First-principles data

Compound; Case; Theory; Remark; Result
P6_3mc ZnO with a substitutional Ge_Zn concentration of 8.8×10²⁰ cm⁻³ (2.08% of Zn sites); periodic dopants in charge state q = 0, undoped lattice parameters from r2SCAN, w/o SOC; HSE06 on r2SCAN geometries; not checked against measurements; rms electron–impurity matrix element times supercell volume at momentum transfer 0.60 Å⁻¹, 1.05 eV from the band edge 140 eV Å³
Si-doped GaN (P63mc, 2.78% of Ga sites substituted, 1.2×10²¹ cm⁻³); periodic dopants in charge state q = 0, undoped lattice parameters from r2SCAN, w/o SOC; r2SCAN meta-GGA; not checked against measurements; rms electron–impurity matrix element times supercell volume at momentum transfer 0.61 Å⁻¹, 1.21 eV from the band edge 24 eV Å³
GaN (P63mc) with S on 2.08% of the N sites (9.2×10²⁰ cm⁻³); periodic array of neutral dopants, at the undoped r2SCAN lattice, no spin-orbit coupling; LAK on r2SCAN geometries; not checked against measurements; rms electron–impurity matrix element times supercell volume at momentum transfer 0.61 Å⁻¹, 1.21 eV from the band edge 37 eV Å³
ZnO (P63mc) with Sc on 6.25% of the Zn sites (2.6×10²¹ cm⁻³); periodic array of neutral dopants, at the undoped r2SCAN lattice, no spin-orbit coupling; LAK on r2SCAN geometries; not checked against measurements; rms electron–impurity matrix element times supercell volume at momentum transfer 0.60 Å⁻¹, 1.05 eV from the band edge 16 eV Å³
2H-WS2 (P63/mmc) with Br on 2.08% of the S sites (7.7×10²⁰ cm⁻³); bulk layered crystal, periodic array of neutral dopants, at the undoped r2SCAN+rVV10 lattice, no spin-orbit coupling; r2SCAN on r2SCAN+rVV10 geometries; "not checked against measurements; its carriers are neither clearly free nor bound"; rms electron–impurity matrix element times supercell volume at momentum transfer 0.66 Å⁻¹, 0.00 eV from the band edge 52 eV Å³
diamond-cubic Ge (Fd-3m) with 3.12% of its atoms replaced by Si (1.4×10²¹ cm⁻³); periodic charge-neutral doping, pristine r2SCAN lattice constants, SOC not included, using the L-valley conduction band edge; r2SCAN meta-GGA; not checked against measurements; rms electron–impurity matrix element times supercell volume at momentum transfer 1.11 Å⁻¹, 0.03 eV from the band edge 20 eV Å³
InGaZnO4 (R3m) with Sn on 4% of the In sites (4.9×10²⁰ cm⁻³); crystal with Ga and Zn in separate layers, periodic array of neutral dopants, at the undoped r2SCAN lattice, no spin-orbit coupling; TASK on r2SCAN geometries; not checked against measurements; rms electron–impurity matrix element times supercell volume at momentum transfer 0.50 Å⁻¹, 0.80 eV from the band edge 100 eV Å³
P-4m2 Si3Ge with 6.25% of the Ge atoms replaced by P (7.5×10²⁰ cm⁻³); periodically doped ordered alloy, neutral impurities, r2SCAN cell parameters from before doping, excluding SOC; TASK on r2SCAN geometries; not checked against measurements; rms electron–impurity matrix element times supercell volume at momentum transfer 0.57 Å⁻¹, 0.21 eV from the band edge 3 eV Å³
Sn-doped 4H-SiC (P6₃mc, 1.0×10²¹ cm⁻³, 2.08% of C sites substituted); periodic neutral impurity centers of 3m symmetry, hexagonal site with a first shell of 4 Si, pristine r2SCAN lattice vectors, non-SOC calculation; TASK on r2SCAN geometries; "not checked against measurements; another form is close in energy, and other methods may prefer it"; rms electron–impurity matrix element times supercell volume at momentum transfer 1.18 Å⁻¹, 0.00 eV from the band edge 68 eV Å³
Sn-doped InGaZnO4 (R3m, 4% of Ga sites, 4.9×10²⁰ cm⁻³); Ga/Zn layer-ordered crystal, periodic neutral dopants, pristine r2SCAN cell, no SOC; LAK on r2SCAN geometries; not checked against measurements; rms electron–impurity matrix element times supercell volume at momentum transfer 0.50 Å⁻¹, 0.80 eV from the band edge 170 eV Å³
β-Ga2O3 (C2/m) with Cl on 1.67% of the O sites (9.5×10²⁰ cm⁻³); periodic array of neutral dopants, site beside 3 Ga (1 of them tetrahedral), at the undoped r2SCAN lattice, no spin-orbit coupling; r2SCAN meta-GGA; not checked against measurements; rms electron–impurity matrix element times supercell volume at momentum transfer 0.67 Å⁻¹, 1.19 eV from the band edge 31 eV Å³
Nb-doped InGaZnO4 (R3m, 6.25% of Ga sites, 7.7×10²⁰ cm⁻³); host crystal with unmixed Ga and Zn layers at its undoped r2SCAN lattice constants, regularly spaced neutral dopants on sites with mirror symmetry only, without spin-orbit effects; r2SCAN meta-GGA; "not checked against measurements; another form is close in energy, and other methods may prefer it"; rms electron–impurity matrix element times supercell volume at momentum transfer 0.60 Å⁻¹, 1.09 eV from the band edge 42 eV Å³
monoclinic β polymorph of Ga2O3 (C2/m) with Ga-site Ti doping (site fraction 4.17%, dopant density 1.6×10²¹/cm³); uncharged dopants in a regular array, each next to 6 oxygen atoms, r2SCAN lattice as before doping, mirror-only site symmetry, SOC ignored; TASK on r2SCAN geometries; not checked against measurements; rms electron–impurity matrix element times supercell volume at momentum transfer 0.67 Å⁻¹, 1.21 eV from the band edge 64 eV Å³
SnO2 (P42/mnm) at a substitutional H doping level of 8.6×10²⁰/cm³ (1.56% of O positions); periodic dopants in charge state q = 0, undoped lattice parameters from r2SCAN, w/o SOC; TASK on r2SCAN geometries; not checked against measurements; rms electron–impurity matrix element times supercell volume at momentum transfer 0.66 Å⁻¹, 1.28 eV from the band edge 200 eV Å³
bulk Si (Fd-3m) containing Sn_Si defects at a site fraction of 0.463% (2.3×10²⁰ cm⁻³); periodic dopants in charge state q = 0, undoped lattice parameters from r2SCAN, w/o SOC; LAK on r2SCAN geometries; not checked against measurements; rms electron–impurity matrix element times supercell volume at momentum transfer 0.39 Å⁻¹, 0.00 eV from the band edge 7 eV Å³
bulk Si (Fd-3m) containing Sb_Si defects at a site fraction of 0.781% (3.9×10²⁰ cm⁻³); periodic dopants in charge state q = 0, undoped lattice parameters from r2SCAN, w/o SOC; LAK on r2SCAN geometries; not checked against measurements; rms electron–impurity matrix element times supercell volume at momentum transfer 0.58 Å⁻¹, 0.04 eV from the band edge 8 eV Å³